DFT results

crystal & space group & system & theory & remark & result \\
\hline
CGaZr$_3$ & Cmcm & sulfur at an interstitial site & r²SCAN & - & S binding energy (one added atom) 0.37 eV; ΔV on adding one S atom 16.9 Å³; net cell magnetic moment change ΔM for one added S atom 0.00 Bohr magnetons \\
tricopper silicide & P6$_3$/mmc & sulfur at an interstitial site & r²SCAN & with the framework broken & S binding energy (one added atom) -3.13 eV \\
perovskite gadolinium orthogallate & - & sulfur at an interstitial site & r²SCAN & with the framework broken & S binding energy (one added atom) -5.04 eV \\